With PBEsol, we obtain for YNiIn [P-62m] a lowest zone-centre optic mode frequency (negative when imaginary) of 88.01 cm⁻¹.